Relaxed structures from a DFT study of the gas-phase oxidative addition Rh(EtCp) + SiHCl3 → RhH(SiCl3)(EtCp)

They can include metastable forms and fragments. Learned potentials proposed many of the starting structures.

A free molecule (7 C, 3 Cl, 10 H, 1 Rh and 1 Si atoms, singlet), relaxed in ωB97X-D3(BJ):
22
pbc="F F F"
Rh 0.269 -0.399 -1.231
C -0.913 -0.462 2.216
H 0.121 -0.396 2.59
H -1.579 -0.544 3.089
H -1.002 -1.391 1.631
C -1.286 0.748 1.363
H -1.305 1.655 1.994
H -2.306 0.627 0.967
C -0.357 1.017 0.209
C 1.093 1.03 0.25
H 1.709 0.706 1.087
C 1.558 1.454 -1.008
H 2.601 1.518 -1.319
C 0.413 1.811 -1.823
H 0.455 2.177 -2.848
C -0.748 1.593 -1.068
H -1.775 1.761 -1.391
Cl 1.371 -2.193 -2.673
Si 0.75 -2.44 -0.635
Cl 2.393 -2.914 0.492
Cl -0.438 -4.089 -0.497
H -1.024 -1.267 -1.394

The reactants' complex (7 C, 3 Cl, 10 H, 1 Rh and 1 Si atoms, triplet), relaxed in ωB97X-D3(BJ):
22
pbc="F F F"
Rh 1.536 -0.23 0.503
C -1.87 -0.947 -1.295
H -2.264 -1.761 -0.668
H -2.578 -0.797 -2.125
H -0.913 -1.289 -1.718
C -1.693 0.34 -0.491
H -1.366 1.158 -1.153
H -2.671 0.658 -0.087
C -0.724 0.228 0.656
C -0.514 -0.908 1.497
H -0.956 -1.895 1.361
C 0.388 -0.54 2.531
H 0.748 -1.195 3.326
C 0.735 0.836 2.359
H 1.376 1.426 3.015
C 0.046 1.309 1.204
H 0.069 2.327 0.812
Cl 2 -1.753 -1.421
Si 1.915 0.321 -1.828
H 0.616 0.92 -2.164
Cl 3.237 1.442 -0.662
Cl 2.883 0.352 -3.651
